Computed values

compound  space group  case  method  remark  result
BaCaAg2As2  P-3m1  Au_Ag center, 1 in every 8 substituted  HSE06 hybrid DFT  -  calculated widest gap near the Fermi level 0.352 eV; calculated gap between filled and empty levels 0.352 eV
PdCr2Te4  I4_1/amd  neutral V_Cr center, supercell size: 28 atoms, reference: pure elements  PET-OMat-S (machine-learned potential)  -  formation energy 1.49 eV
Y2AgSe  Cmcm  (110) surface plane, 11.7 Å thick film  optPBE-vdW  doubtful: it includes the strain energy of another functional's geometry  surface energy 1.18 J/m2
Cd4SnS3Te2  Cm  neutral V_Cd center (site 4 of 4), supercell size: 30 atoms, reference: pure elements  OFR2  doubtful: it includes the strain energy of another functional's geometry  formation energy 0.76 eV
GaAl2Sb3  Cc  (010) surface plane, 13.0 Å thick film  HISS+SOC  doubtful: it includes the strain energy of another functional's geometry  surface energy 0.64 J/m2
KAgZrF6  P312  -  GGA-PBEsol  -  bulk modulus 22 GPa
Ta2AlC  R3m  neutral C vacancy, 28-atom cell, from the pure elements  GGA-PBEsol  -  formation energy 2.34 eV
Pt2AuAg8  C2/m  -  optB88-vdW  -  calculated band gap 0.00 eV
Mg2AlGa3Te8  C2  -  GGA-PBEsol  -  electron effective mass 0.46 m_e
La2Au3Cu  Pmm2  Ni_Au center (next to 3 Au), 1 in every 12 substituted  r2SCAN+rVV10  -  density of states within about 0.4 eV of the Fermi level 0.662 states/eV per atom
ScInGaN3  P3m1  -  HSE06 hybrid DFT  -  calculated widest gap near the Fermi level 1.965 eV; calculated gap between filled and empty levels 1.965 eV
ScRhAs  Pnma  (001) surface plane, 7.5 Å thick film  SG4  -  work function 3.32 eV
FePtPd2  P4/mmm  neutral Pd_Fe center, supercell size: 32 atoms, reference: pure elements  GGA-PBEsol  -  formation energy 0.17 eV
ZrTi3Te8  R-3m  sheet, 3 layers  DFT-LDA  -  work function 5.20 eV
CdHg2Zn2Se5  R3m  -  PET-MAD-S 1.6 (machine-learned potential)  -  lowest optical phonon at the zone centre (negative if imaginary) 18.53 cm⁻¹
FePtPdNi  I-4m2  (100) surface plane, 7.6 Å thick film  BEEF-vdW  doubtful: it includes the strain energy of another functional's geometry  surface energy 1.85 J/m2
SrZnIn2Sn  I4mm  (100) surface plane, 9.5 Å thick film  PET-OMat-S (machine-learned potential)  -  surface energy 0.44 J/m2
ZrCoGe  Pnma  (010) surface plane, 9.7 Å thick film  HSE06 hybrid DFT  doubtful: it includes the strain energy of another functional's geometry  surface energy 2.36 J/m2
MgCd4O5  I-4  (100) surface plane, 7.8 Å thick film  r2SCAN meta-GGA  -  ionization potential 5.67 eV
RuPtO4  P21/c  (010) surface, 9.0 Å film  TM  -  density of states within about 0.2 eV of the Fermi level 0.665 states/eV per atom
Ca3Pd2As4  C2/m  (110) surface plane, 8.1 Å thick film  HSE06 hybrid DFT  -  work function 3.74 eV
InAlSb2  P-4m2  (100) surface plane, 11.2 Å thick film  GGA-PBEsol  -  electron affinity 4.19 eV
NbMo  Pm-3m  (110) surface plane, 6.8 Å thick film  r2SCAN meta-GGA  -  work function 4.59 eV
Co2Ni3As2  -  (010) surface slab, thickness: approx. 11 Å, indexing: ordered cell, substitution: Ru for outermost Co  DFT-LDA  -  calculated band gap 0.00 eV